Calculated properties

We ran r2SCAN on SrLa3Ru [Cmmm] and found that its width of the energy range where the principal components of Re ε differ in sign is 0.00 eV and its mean ε2 over 800–2500 nm (interband only, no Drude term) is 32.
When FeCr₂Ti₃(PO₄)₆ [P1] is calculated with HSE06, the theoretical band gap is 1.03 eV.